Simulation summary

Q: What does r2SCAN+rVV10 give for BiTi8O7 (010) (Cmmm) with a PtCoO2 (0001) (R-3m) overlayer?
A: The W_sep is 4.99 J/m2, the minimum interfacial distance is 2.38 Å and the V_CPD is 2.21 eV.

Task: estimate the r2SCAN+rVV10 result for Gd2BiO2 (101) (I4/mmm) with a FeCo (110) (Pm-3m) overlayer.
Answer: W_sep 1.94 J/m2, minimum interfacial distance 2.02 Å and V_CPD 1.41 eV

Q: What does r2SCAN+rVV10 give for BeS (100) (F-43m) with a PbSe (100) (Fm-3m) overlayer?
A: The W_sep is 0.644 J/m2, the minimum interfacial distance is 2.21 Å and the potential step due to the interface dipole is -0.836 eV.

Task: estimate the r2SCAN+rVV10 result for SrTiO3 (100) (Pm-3m) with a Pd3Te2 (010) (Cmcm) overlayer (remark: this method failed a lab check: work of separation).
Answer: W_sep 1.08 J/m2

Q: What does r2SCAN+rVV10 give for NiSi2 (111) (Fm-3m) with a WC (11-20) (P-6m2) overlayer?
A: The W_sep is 3.28 J/m2, the minimum interfacial distance is 1.83 Å and the V_CPD is 0.0800 eV.

Task: estimate the r2SCAN+rVV10 result for RbTbS2 (10-14) (R-3m) with a KCl (110) (Fm-3m) overlayer.
Answer: W_sep 0.328 J/m2, minimum interfacial distance 2.93 Å and potential step due to the interface dipole -0.199 eV

Q: What does r2SCAN+rVV10 give for Zn (0001) deposited on Al2O3 (0001) (corundum structure) (remark: this method failed a lab check: a work of adhesion's change between two substrates)?
A: The W_sep is 0.740 J/m2, the work of adhesion (capped at twice the metal surface energy) is 0.741 J/m2 and the equilibrium contact angle is 73.5 °.

Q: What does r2SCAN+rVV10 give for KMnF3 (100) (Pm-3m) with a LaN (100) (Fm-3m) overlayer?
A: The W_sep is 1.11 J/m2, the minimum interfacial distance is 2.07 Å and the potential step due to the interface dipole is -0.712 eV.

Q: What does r2SCAN+rVV10 give for Fm-3m Ag(111) on P63/m Si3N4(0001) (remark: this method failed a lab check: work of separation)?
A: The W_sep is 1.51 J/m2.

Task: estimate the r2SCAN+rVV10 result for MoP (10-10) (P-6m2) with a HfC (100) (Fm-3m) overlayer.
Answer: W_sep 2.93 J/m2, minimum interfacial distance 1.84 Å and V_CPD -1.33 eV

Q: What does r2SCAN+rVV10 give for Ir (001) deposited on CaWO4 (112) (scheelite type) (remark: this method failed a lab check: a work of adhesion's change between two substrates)?
A: The W_sep is 1.03 J/m2, the work of adhesion (capped at twice the metal surface energy) is 1.03 J/m2 and the equilibrium contact angle is 135 °.

Task: estimate the r2SCAN+rVV10 result for BaTiO3 (100) (Amm2) with a NaCl (100) (Fm-3m) overlayer.
Answer: W_sep 1.13 J/m2, minimum interfacial distance 2.50 Å and potential step due to the interface dipole -0.0809 eV

Q: What does r2SCAN+rVV10 give for CuGaO2 (11-20) (R-3m) with an AlN (10-10) (P63mc) overlayer?
A: The W_sep is 3.16 J/m2, the minimum interfacial distance is 1.82 Å and the potential step due to the interface dipole is 0.942 eV.

Task: estimate the r2SCAN+rVV10 result for ZrO2 (001) (P42/nmc) with a SrTiO3 (100) (Pm-3m) overlayer.
Answer: W_sep 1.68 J/m2, minimum interfacial distance 1.92 Å and potential step due to the interface dipole -0.746 eV

Task: estimate the r2SCAN+rVV10 result for NdGaO3 (001) (Pnma) with a LaCrO3 (100) (Pnma) overlayer.
Answer: W_sep 3.47 J/m2, minimum interfacial distance 1.97 Å and potential step due to the interface dipole -0.390 eV

Task: estimate the r2SCAN+rVV10 result for MgS (100) (Fm-3m) with a MgO (100) (Fm-3m) overlayer.
Answer: W_sep 0.451 J/m2, minimum interfacial distance 2.09 Å and potential step due to the interface dipole -0.754 eV

Q: What does r2SCAN+rVV10 give for Sb2Te2Se (0001) (R-3m) with a ZnS (111)A (F-43m) overlayer, lattice match 2?
A: The W_sep is 0.328 J/m2, the minimum interfacial distance is 3.06 Å and the potential step due to the interface dipole is 0.243 eV.

Task: estimate the r2SCAN+rVV10 result for P63mc BeO(0001)A on R-3c Al2O3(01-12).
Answer: W_sep 1.83 J/m2, minimum interfacial distance 1.68 Å and potential step due to the interface dipole -1.12 eV

Q: What does r2SCAN+rVV10 give for Pna21 MgSiN2(010) on Cmc21 Zn2PN3(100)?
A: The W_sep is 3.60 J/m2, the minimum interfacial distance is 1.85 Å and the potential step due to the interface dipole is 0.220 eV.

Task: estimate the r2SCAN+rVV10 result for SbI3 (0001) (R-3) with a BiI3 (0001) (R-3) overlayer.
Answer: W_sep 0.213 J/m2, minimum interfacial distance 4.11 Å and potential step due to the interface dipole 0.00354 eV

Q: What does r2SCAN+rVV10 give for MoO2 (100) (P21/c) with a TaO2 (100) (P42/mnm) overlayer?
A: The W_sep is 3.08 J/m2, the minimum interfacial distance is 1.94 Å and the V_CPD is 0.510 eV.

Task: estimate the r2SCAN+rVV10 result for NaH (100) (Fm-3m) with a CaO (100) (Fm-3m) overlayer, lattice match 2.
Answer: W_sep 0.263 J/m2, minimum interfacial distance 2.61 Å and potential step due to the interface dipole 0.194 eV

Q: What does r2SCAN+rVV10 give for CaSnO3 (010) (Pnma) with a RbF (100) (Fm-3m) overlayer?
A: The W_sep is 1.51 J/m2, the minimum interfacial distance is 2.19 Å and the potential step due to the interface dipole is -2.96 eV.

Q: What does r2SCAN+rVV10 give for P42/mnm GeO2(101) on P63/mmc BN(0001)?
A: The W_sep is 0.361 J/m2, the minimum interfacial distance is 2.91 Å and the potential step due to the interface dipole is 0.181 eV.

Q: What does r2SCAN+rVV10 give for Na2HgO2 (110) (I4/mmm) with a Rb2S (110) (Fm-3m) overlayer?
A: The W_sep is 0.388 J/m2, the minimum interfacial distance is 2.84 Å and the potential step due to the interface dipole is -0.673 eV.

Task: estimate the r2SCAN+rVV10 result for MgPSe3 (0001) (R-3) with a PbF2 (111) (Fm-3m) overlayer.
Answer: W_sep 0.252 J/m2, minimum interfacial distance 3.14 Å and potential step due to the interface dipole 0.0677 eV

Q: What does r2SCAN+rVV10 give for Fm-3m Cu(111) on F-43m BAs(111)A, fit 2 (remark: this method failed a lab check: work of separation)?
A: The W_sep is 2.39 J/m2.

Task: estimate the r2SCAN+rVV10 result for AlInN2 (010) (Pmc21) [wurtzite (10-10)] with an Al (100) (Fm-3m) overlayer (remark: this method failed a lab check: work of separation).
Answer: W_sep 2.36 J/m2

Task: estimate the r2SCAN+rVV10 result for Sr2NBr (10-14) (R-3m) with a BeO (10-10) (P63mc) overlayer.
Answer: W_sep 1.33 J/m2, minimum interfacial distance 1.78 Å and potential step due to the interface dipole 1.51 eV

Q: What does r2SCAN+rVV10 give for La2Zr2O7 (110) (Fd-3m) with a SrTiO3 (110) (Pm-3m) overlayer?
A: The W_sep is 1.03 J/m2, the minimum interfacial distance is 1.99 Å and the potential step due to the interface dipole is 0.784 eV.

Q: What does r2SCAN+rVV10 give for CaS (100) (Fm-3m) with a Co2FeAl (100) (Fm-3m) overlayer (remark: this method failed a lab check: work of separation)?
A: The W_sep is 1.23 J/m2.

Q: What does r2SCAN+rVV10 give for CaPtF6 (01-12) (R-3) with a SrCl2 (111) (Fm-3m) overlayer?
A: The W_sep is 0.497 J/m2, the minimum interfacial distance is 2.49 Å and the potential step due to the interface dipole is -0.0905 eV.